{"compound": "rhombohedral perovskite LaAlO3", "system": "biaxially strained by +1.6% in the (10-10) plane", "method": "B3LYP", "calculated smallest direct gap [eV]": 5.729, "expt.": "unstrained LaAlO3 (perovskite, R-3c): band gap = 5.6 eV"}
{"compound": "La2Rh2Ag", "space_group": "P2/m", "system": "biaxially strained by +2.4% in the (001) plane, cell otherwise fixed", "method": "r2SCAN", "remark": "without LO-TO splitting", "highest zone-center phonon frequency [cm-1]": 153}
{"compound": "TaW2MoP4", "space_group": "C2", "method": "PBEsol", "volume [Å³/atom]": 14.5}
{"compound": "Co2AgSi2", "space_group": "P4/mbm", "method": "PBEsol", "lowest optical phonon at the zone centre (negative if imaginary) [cm⁻¹]": 33.27, "resistivity from phonons at 300 K (in the basal plane) [μΩ cm]": 12.50, "resistivity from phonons at 300 K (along c) [μΩ cm]": 13.56, "electron-phonon coupling constant λ": 0.116, "electrons' mean free path at 300 K [nm]": 16.88}
{"compound": "Pd4InGaAl4", "space_group": "C2/m", "system": "-1% uniaxial strain along [001]", "method": "SOGGA", "calculated band gap [eV]": 0.00}
{"compound": "BaCdO2", "space_group": "P3_121", "method": "PBEsol0", "bulk modulus [GPa]": 83}
{"compound": "Sn3Si2Ge", "space_group": "Imm2", "system": "biaxially strained by -1% in the (001) plane", "method": "LDA", "volume [Å³/atom]": 25.8}
{"compound": "CdI2-type SiS2", "space_group": "P-3m1", "system": "biaxially strained by +3% in the (0001) plane", "method": "LDA", "calculated smallest direct gap [eV]": 1.758}
{"compound": "ScPtCuZn", "space_group": "I-4m2", "system": "in the ScPtPdZn lattice", "method": "PBEsol", "density of states within about 0.2 eV of the Fermi level [states/eV per atom]": 0.607, "mean Fermi velocity [10⁵ m/s]": 4.219}
{"compound": "GaAl2P2Sb", "space_group": "Imm2", "method": "HSE06", "volume [Å³/atom]": 23.1}
{"compound": "K4Ca4Bi3As", "space_group": "I4mm", "method": "PBEsol", "formation energy [eV/atom]": -0.74}
{"compound": "Li2YScSeS3", "space_group": "Pm", "method": "vdW-DF-cx", "formation energy [eV/atom]": -2.00}
{"compound": "wolframite-type GaTaO4", "method": "MACE-MPA-0 (machine-learned potential)", "bulk modulus [GPa]": 185}
{"compound": "Rb2KTeH", "space_group": "P4/mmm", "system": "under uniaxial strain of +3% in the [100] direction", "method": "PBEsol", "remark": "without LO-TO splitting", "highest zone-center phonon frequency [cm-1]": 698}
{"compound": "YCuSnSe2S", "space_group": "Cc", "system": "biaxially strained by +2.4% in the (100) plane", "method": "PBEsol", "remark": "without LO-TO splitting", "highest zone-center phonon frequency [cm-1]": 260}
{"compound": "GeSi5N8", "space_group": "F-43m", "system": "under 6 GPa pressure", "method": "PBEsol", "volume [Å³/atom]": 8.4}
{"compound": "InGa2P3", "space_group": "Cmc2_1", "method": "r2SCAN", "lowest optical phonon at the zone centre (negative if imaginary) [cm⁻¹]": 55.68, "mean electronic relative permittivity": 9.323, "long-wavelength refractive index (mean over directions)": 3.053}
{"compound": "CsErTe2", "space_group": "R-3m", "method": "PBEsol", "remark": "not the ground state", "density [g/cm³]": 6.106, "mean distance to the nearest neighbour [Å]": 3.239, "lattice constant a [Å]": 4.449, "lattice constant c [Å]": 26.43, "mean distance from the Cs site to its 6 nearest neighbours [Å]": 3.741}
{"compound": "YScN2", "space_group": "Pmmn", "system": "biaxially strained by -0.75% in the (001) plane", "method": "rSCAN", "calculated smallest direct gap [eV]": 0.413}
{"compound": "ZrSnO4", "space_group": "I4_1md", "method": "PET-OMAD-S (machine-learned potential)", "transverse speed of sound in a polycrystal [km/s]": 3.300, "elastic Debye temperature [K]": 475.9}
{"compound": "KHBr2", "space_group": "R-3m", "method": "PBEsol", "remark": "doubtful: two programs disagree under PBEsol", "transverse speed of sound in a polycrystal [km/s]": 0.818, "elastic Debye temperature [K]": 83.89}
{"compound": "Ir2CoAl3", "space_group": "P4/mmm", "method": "HSE06", "density of states within about 0.2 eV of the Fermi level [states/eV per atom]": 0.167, "spin polarisation near the Fermi level [%]": 16.14, "shear modulus (Hill average) [GPa]": 125.1, "Young's modulus (Hill average) [GPa]": 310.9, "elastic constant C11 [GPa]": 408.6, "elastic constant C12 [GPa]": 112.9}
{"compound": "Zn4SnSiO8", "space_group": "I-4", "method": "r2SCAN", "mean electron effective mass [m_e]": 0.29}
{"compound": "PdAuAgIn", "space_group": "I-4m2", "system": "-2.4% biaxial strain in the (100) plane", "method": "SevenNet-0 (machine-learned potential)", "energy relative to the unstrained cell [meV/atom]": 5.434, "mean in-plane stress, positive in tension [GPa]": -2.115}